Simulation summary

compound; space group; system; functional; remark; result
potassium interstitial in amorphous SnO2; -; charge +1, Fermi level at mid-gap, mean over cells' lowest sites; DD-PBE0 on r2SCAN geometries; "not checked against measurements; a learned potential made the glass"; solution energy (against a free K atom) -3.78 eV
Al; Fm-3m; Si on Al's site; optB86b-vdW on r2SCAN geometries; not checked against measurements; solution energy (against bulk Si) 0.51 eV
boron interstitial in amorphous TaC; -; relaxed from the largest voids, mean over sites; RPBE on r2SCAN geometries; "not checked against measurements; a learned potential made the glass; the glass settled further at some sites"; solution energy (against bulk B) 0.19 eV
tetragonal AlN2Ti; I41/amd; substitutional Fe on the Ti site (Fe_{Ti}), an ordered alloy; r2SCAN; not checked against measurements; solution energy (against bulk Fe and bulk Ti) 3.22 eV
TiSi2; Fddd; K on Si's site, rich limits set by the pure elements or spontaneous vacancies, ignoring other compounds; PBEsol on r2SCAN geometries; not checked against measurements; "solution energy (Ti-rich, K from bulk K) 4.69 eV; solution energy (Si-rich, K from bulk K) 5.69 eV"
cubic TiC (titanium carbide); Fm-3m; phosphorus trapped by the titanium vacancy, P next to 4 C, host C displaced off the lattice sites, including the vacancy's formation, P taken from P2 gas, removed Ti referred to the pure element; r2SCAN; not checked against measurements; "solution energy (without zero-point energy) 4.17 eV; solution energy (with zero-point energy) 4.24 eV"
tetragonal CuAl2 (copper dialuminide); I4/mcm; substitutional La on the Cu site (La_{Cu}), rich limits set by the pure elements or spontaneous vacancies, ignoring other compounds; r2SCAN; "not checked against measurements; the whole cell distorts, so it may depend on the cell's size"; "solution energy (Cu-rich, La from bulk La) 3.36 eV; solution energy (Al-rich, La from bulk La) 2.88 eV"
hexagonal VN (vanadium nitride); P-6m2; interstitial Ta (Ta_{i}); r2SCAN; "not checked against measurements; it pushes an atom of V off its site"; solution energy (against bulk Ta) 9.73 eV